Ga₃BNSb₃ (space group Cm, #8) by GGA-PBEsol => N(E) within ~0.2 eV of EF 0.268 states/eV per atom, arithmetic mean of the Voigt and Reuss shear moduli 22.47 GPa, Young's modulus E in the Hill approximation 59.50 GPa, polycrystalline Poisson's ratio ν (Hill average) 0.324, longitudinal sound velocity vl (polycrystalline) 3.860 km s⁻¹, transverse sound velocity vt of the polycrystalline aggregate 1.969 km s⁻¹
BaCa2Zn2 (space group Cmmm) by PBEsol+SOC => N(E) within ~0.2 eV of EF 0.977 states/eV per atom